{"compound": "monoclinic gallium oxide", "system": "N_O, charge +2, spin 1/2, on the O site with 3 Ga at a mean 1.91 Å, about C1 symmetry, nucleus: Ga with 3 O at 1.81 to 1.84 Å and 1 N at 1.95 Å, 1.95 Å from the atom with the most spin", "method": "DD-PBE0 on HSE06 geometries", "quadrupole coupling eQVzz/h of ⁶⁹Ga [MHz]": 20.0, "net spin on the atom (in its Voronoi cell) [electrons]": 0.000}
{"compound": "InGaZnO4 (IGZO)", "space_group": "#10", "system": "Fe_Ga, Ga and Zn ordered in rows, charge +1, spin 2, about Cs symmetry, nucleus: Ga with 5 O at 1.87 to 2.15 Å, 3.32 Å from the atom with the most spin, mean of 2 alike", "method": "r²SCAN on HSE06 geometries", "remark": "the sign means little, as η is near 1", "quadrupole coupling eQVzz/h of ⁶⁹Ga [MHz]": -7.82}
{"compound": "wurtzite gallium nitride", "space_group": "#186", "system": "Zn_Ga, charge 0, spin 1/2, about Cs symmetry, nucleus: Ga with 4 N at 1.93 to 1.96 Å, 5.0 Å from the atom with the most spin, mean of 2 alike", "method": "PBEsol on HSE06 geometries", "quadrupole coupling eQVzz/h of ⁶⁹Ga [MHz]": -5.22, "net spin on the atom (in its Voronoi cell) [electrons]": 0.003}